Simulation summary

Fe5Co24 (I-43m) by r2SCAN meta-GGA -> volume dependence of the magnetic moment, ∂ln m/∂ln V 0.43, hydrostatic bulk modulus 217 GPa
C₄H₈N₂O₂S (P-1, No. 2) by r²SCAN+rVV10 -> formation energy relative to the convex hull 367 meV per atom, cohesive energy 4.15 eV atom⁻¹, density ρ 1.59 g/cm3